Calculated properties

tetragonal In5AlNi2Rh4 in #139 by PBEsol -> elastic tensor component C33 203.0 GPa, elastic tensor component C44 83.53 GPa, ν_VRH 0.339, polycrystalline longitudinal sound velocity 4.904 km s⁻¹, transverse sound velocity vt of the polycrystalline aggregate 2.420 km s⁻¹, Debye temperature from elastic constants 325.7 K
tetragonal InIrO4 in #109 by HSE06 -> elastic tensor component C33 406.0 GPa, elastic tensor component C44 82.54 GPa, ν_VRH 0.351, polycrystalline longitudinal sound velocity 5.965 km s⁻¹, transverse sound velocity vt of the polycrystalline aggregate 2.860 km s⁻¹, Debye temperature from elastic constants 422.6 K